r²SCAN run on TiTa₅Al₂C₄ [P3̄m1, trigonal], neutral Al vacancy, 48-atom simulation cell, with respect to the elemental phases (remark: doubtful) finished: formation energy = 3.5 eV
MS1 run on Al₂BAs₃ [Imm2, orthorhombic], neutral As vacancy (next to 1 B), 30-atom simulation cell, with respect to the elemental phases (remark: doubtful: it includes the strain energy of another functional's geometry) finished: formation energy = 3.6 eV
r²SCAN run on Sc₃In₃AlN₇ [R3m, rhombohedral], neutral N vacancy (site 3 of 7), 42-atom simulation cell, with respect to the elemental phases finished: formation energy = 4.6 eV
rVV10 run on TaW₄S₉Te [R3m, rhombohedral], neutral S vacancy (site 6 of 9), 45-atom simulation cell, with respect to the elemental phases finished: formation energy = 3.0 eV
HSE06 run on V₃Rh₅ [Amm2, orthorhombic], neutral vanadium vacancy (site 2 of 3), Rh-rich environment, 32 atoms per supercell (remark: doubtful: it includes the strain energy of another functional's geometry) finished: formation energy = -1.6 eV
SOGGA run on TaNi₄P₂ [P4₂/mnm, tetragonal], neutral Ni vacancy, 28-atom simulation cell, with respect to the elemental phases (remark: doubtful: it includes the strain energy of another functional's geometry) finished: formation energy = 1.3 eV
SevenNet-0 (machine-learned potential) run on VPd3Au12 [P4/mmm], neutral Pd-on-Au antisite (site 2 of 5), 32-atom cell, from the pure elements finished: formation energy = -0.1 eV
vdW-DF-cx run on LaAg₉Zn₃ [P1̄, triclinic], neutral Zn self-interstitial, 26-atom simulation cell, with respect to the elemental phases (remark: doubtful: it includes the strain energy of another functional's geometry) finished: formation energy = 1.3 eV